Computed values

According to r2SCAN, Ti on Nb's site in B-Nb2O5 in C2/c has a number of unpaired electrons per defect of charge +3 of 0.0, a number of unpaired electrons per defect of charge +2 of 1, a number of unpaired electrons per defect of charge -1 of 0.0 and a local magnetic moment on the Ti atom in charge state +2, within its PAW sphere of -0.03 μ_B.
At the r2SCAN+rVV10 level, the reaction Sn-O + HF → Sn-F + H-O of one molecule with one Sn-O bond in SnO2 with an amorphous structure (at one 1.97 Å bond picked for a low product, with the attacked Sn bonded to 5 O, and the leaving O to 2 Sn at an angle of 142° to the bond, in the product) (remark: a learned potential made the glass; other bonds change too; the molecule splits at another bond first; the attacked bond doesn't fully break) shows a Bader charge on Sn at the site of attack of 2.60 e, a Bader charge on the leaving O atom of -1.31 e, a QTAIM charge of the molecule's F atom of -0.78 e and an AIM charge on the hydrogen atom being transferred of 0.66 e.
At the rev-vdW-DF2//r2SCAN+rVV10 level, SiH(NMe2)3 adsorbed on hydroxylated monoclinic ZrO2(-111), with 4.5 bridging OH per nm² (coverage 0.75 per nm², intact) (remark: not checked against measurements; a bond of the surface opens) shows an energy of adsorption, negative when adsorption is favorable of -1.06 eV.
At the detailed balance with unit sticking on r2SCAN+rVV10//rev-vdW-DF2 level, Ru(C6H6)(chd) adsorbed on Ru(10-11) (chd: 1,3-cyclohexadiene) (remark: the same calculation in rev-vdW-DF2 missed its lab check on binding energies) shows a log10(kd/s⁻¹) for desorption at 200 °C of -6.7, a log10(kd/s⁻¹) for desorption at 300 °C of -2.4 and a log10(kd/s⁻¹) for desorption at 400 °C of 0.6.
According to ωB97X-D3(BJ), the transition state of the gas-phase abstraction Ru(PhEt)(chd) + OH → Ru(cyclo[CH2CHCHCHCHCH])(PhEt) + H2O (doublet path; PhEt: ethylbenzene, chd: 1,3-cyclohexadiene) has an absolute value of the imaginary frequency of 1638 cm^-1, a Ru–O bond length (additional bond between the reactants) of 2.12 Å, a Mayer bond order of the extra ruthenium–oxygen bond connecting the two reactant fragments of 0.47, a sum of Hirshfeld atomic charges Σq over the fragment from reactant 1 of 0.16 e and a net spin population on the first reactant fragment of 0.92.
According to optB88-vdW//rev-vdW-DF2, CHCHCH* dissociation to C2H2* + CH* on TaSi2(10-12)-Si (remark: not checked against measurements) has a ΔE_rxn (species adsorbed separately) of 0.21 eV.
At the r2SCAN on HSE06 geometries level, the Zn(Si)-In(Si) associate in diamond cubic elemental silicon (charge 0, spin 1/2, about Cs symmetry, nucleus: Si with 3 Si at 2.32 to 2.36 Å and 1 In at 2.54 Å, 4.56 Å from the atom with the most spin, mean of 2 alike) (remark: the cell is far too small for this state; the isotropic part lacks core polarization) shows a Fermi-contact hyperfine coupling a for silicon-29 of -9.48 MHz and a ²⁹Si dipolar hyperfine coupling T (A∥ = a_iso + 2T) of -5.66 MHz.
At the transition-state theory on optB88-vdW//r2SCAN+rVV10 level, bis(acetylacetonato)dioxomolybdenum adsorbed on a full inhibitor layer of (dimethylamino)trimethylsilane (bound by SiMe3(NMe2) → SiC5H14N* + ½ H2; 2.0 per nm²) on Mo (110), bare (1.54 nm² supercell, gas pressure 10 Pa) (remark: not checked against measurements; the inhibitors move aside, over an unknown barrier; with estimated vibrations) shows a log10 of the equilibrium fractional coverage by the intact molecule at 250 °C, ignoring reactions of 0.0.
According to unimolecular rate theory on r2SCAN-D4//PBE0-D3(BJ), gaseous W(CH3)6 (10 Pa mixed with 100 Pa of N2) (remark: the same calculation in ωB97M-V missed its lab check on main-group rates) has an upper-limit log10 k_tot (k_tot in s⁻¹), single-step unimolecular dissociation, all channels, 100 °C of 0.5, an upper-limit log10 k_tot (k_tot in s⁻¹), single-step unimolecular dissociation, all channels, 200 °C of 4.3, an upper-limit log10 k_tot (k_tot in s⁻¹), single-step unimolecular dissociation, all channels, 300 °C of 5.9, an upper-limit log10 k_tot (k_tot in s⁻¹), single-step unimolecular dissociation, all channels, 400 °C of 6.5 and a T at which k_uni,max = 0.01 s⁻¹ (upper bound, all one-step unimolecular decomposition channels) of 60 °C.
According to PBEsol ΔSCF on r2SCAN+rVV10 geometries, a Ta atom (bonded to 5 N) of intact adsorbed Ta(NMe2)5 on Ir(111), with a quarter layer of O in fcc hollows (2×2) (coverage 0.98 per nm²) (remark: not checked against measurements; at best metastable, as a reacted form is lower; less sure for a transition metal in a compound) has a core-level Ta 4f7/2 binding-energy shift (relative to Ta bonded to 5 N in gaseous Ta(NMe2)5, after adding the adsorbate-free surface's work function) of 0.81 eV.
According to r2SCAN, the Al atom adsorbed on the Al-terminated (11-1) surface of CuAl (space group C2/m) (surface atoms displaced to the most stable 1×1 structure found, β = 125° setting) (remark: this method missed its lab check on pure metals' adatoms; a lower path may exist; another, rearranged cut of this plane is lower; this form of the face wouldn't be stable in equilibrium) has a migration energy Em for motion across [1-10] of 0.94 eV.
At the LAK on r2SCAN geometries level, an O atom (bonded to 2 In and 1 Ga; 3.90 Å from the defect) at an O vacancy holding two H (charge +2; as one H on metal and a hydroxyl; the missing O was bonded to 1 In and 2 Ga; nearest metals In at 1.8 Å, Ga at 1.8 Å, Ga at 2.7 Å, Ga at 2.9 Å and Ga at 3.5 Å) in amorphous InGaO_x (In/Ga = 3/1) (remark: such values missed their lab check; a learned potential made the glass) shows a nuclear quadrupole coupling constant C_Q of ¹⁷O of 3.62 MHz.
According to rev-vdW-DF2, the reaction Si3H8* → SiH3SiHSiH3* + H* on Si-terminated tetragonal MoSi2(112) precovered with 16.9 Si per nm² (1.24 nm² cell) (remark: this method missed its lab check on clean surfaces' barriers; the layer has a lower arrangement that the search missed; the surface itself rearranges; counts from the reactant's rearranged layer) has a transition-state energy referenced to the vapor-phase reactant of -0.27 eV.
At the scalar-relativistic r2SCAN level, an isolated pair of neutral Ca and Zn atoms (lowest electronic state found, positive if the Zn end is positive) shows an electric dipole moment at an internuclear distance of 0.2 Å of 0.84 D, an electric dipole moment at an internuclear distance of 0.25 Å of 0.85 D, an electric dipole moment at an internuclear distance of 0.3 Å of -0.06 D, an electric dipole moment at an internuclear distance of 0.35 Å of -1.84 D, an electric dipole moment at an internuclear distance of 0.4 Å of -4.15 D and an electric dipole moment at an internuclear distance of 0.45 Å of -5.99 D.
According to scalar-relativistic r2SCAN, an isolated system of one neutral neon atom and one neutral potassium atom (lowest electronic state found, interaction energy divided by the bare nuclear Coulomb repulsion) (remark: not checked against measurements) has a ratio of the interatomic potential to the unscreened nuclear Coulomb repulsion at 0.125 Å of 0.442, a ratio of the interatomic potential to the unscreened nuclear Coulomb repulsion at 0.15 Å of 0.390, a ratio of the interatomic potential to the unscreened nuclear Coulomb repulsion at 0.2 Å of 0.303, a ratio of the interatomic potential to the unscreened nuclear Coulomb repulsion at 0.25 Å of 0.238, a ratio of the interatomic potential to the unscreened nuclear Coulomb repulsion at 0.3 Å of 0.191 and a ratio of the interatomic potential to the unscreened nuclear Coulomb repulsion at 0.35 Å of 0.157.
At the transition-state theory on HSE06-D3(BJ)//r2SCAN+rVV10 level, the reaction N-H* + MoF6 → N-MoF5* + HF (first ligand exchange) on β-Si3N4(0001) with 6.0 NH2 and 6.0 NH per nm² (1.50 nm² cell) (remark: r2SCAN+rVV10 missed its lab check on barriers; a lower path may exist) shows a log10 of the rate constant in s⁻¹ from the adsorbed state at 400 °C of 5.1.
According to PBE0-D3(BJ)//ωB97X-D3(BJ), gaseous CuS (name: copper monosulfide) (remark: not checked against measurements) has an IP_vert of 8.57 eV, an adiabatic ionization potential of 8.58 eV, a VEA of 1.90 eV, an EA_ad of 1.91 eV and a VDE (anion) of 1.90 eV.
According to ωB97M-V//ωB97X-D3(BJ), the fragmentation of gaseous SiH3(SH) into SiH3 and SH⁻ upon electron capture (remark: not checked against measurements) has a thermodynamic energy threshold E_thr at 0 K of 1.50 eV.
According to binary-encounter-Bethe (BEB) theory on Hartree-Fock orbitals with an ωB97M-V threshold, gaseous PBr (name: phosphorus monobromide) (remark: not checked against measurements) has a k_ion (Maxwellian electrons, kBT = 2 eV) of 3.9e-16 m³/s, a k_ion (Maxwellian electrons, kBT = 3 eV) of 2.7e-15 m³/s, a k_ion (Maxwellian electrons, kBT = 5 eV) of 1.5e-14 m³/s and a k_ion (Maxwellian electrons, kBT = 10 eV) of 6.7e-14 m³/s.
According to LDA, TiO2:Mg (rutile, 1 Mg_Ti + 1 V_O in 8 f.u.) (most stable candidate in the search, -2% biaxially strained (001) layer with monoclinic Cm symmetry) (remark: not checked against measurements) has a strain energy with respect to the stress-free structure of 25.1 meV per formula unit and a ½(σ11 + σ22) in the film plane (positive when tensile) of -6.8 GPa.
According to RPBE//rev-vdW-DF2, the reaction ScCl* → Sc* + Cl* on Sc/Si-terminated ScSi(010) (axes c < a < b) (remark: this method puts whole depositions too far uphill; the program warned about an electronic state) has a ΔE_rxn (species adsorbed separately) of 0.58 eV.
At the ωB97M-V//ωB97X-D3(BJ) level, dissociative ionization of gaseous Pt(CO)2(PF3) by electron impact to give Pt(CO)2 + PF3⁺ + 2 e⁻ (remark: not checked against measurements) shows a thermodynamic energy threshold E_thr at 0 K of 12.45 eV.
According to HSE06//r2SCAN+rVV10, the reaction O(surface) + 2 HF(g) → 2 F(surface) + H2O(g) on initially bare (010) surface of α-MoO3 after O → 2 F exchange at 3.1 O sites per nm² (surface unit cell of 1.29 nm²) (remark: not checked against measurements; a rebuilt layer, which a real surface needn't reach; the slab may be too thin) has an avg. reaction energy, zero to current coverage of -0.29 eV and a ΔEr averaged over the coverage interval starting at 1.5 nm⁻² and ending at this coverage of -0.53 eV.
According to r2SCAN + transition-state theory with a kT/h prefactor, near-interface N vacancy in Al2O3/GaN(0001) (6.2 Å into the GaN from interface 2, the N face, (000-1), of GaN against Al2O3, total charge +1, reaction: the N vacancy + H2 → 2 H on its cations) (remark: one path at one site in one model; not checked against measurements) has a log10 of the backward rate constant in s⁻¹, including ZPE correction, at 125 °C of -12.6 and a log10 of the backward rate constant in s⁻¹, including ZPE correction, at 400 °C of -1.9.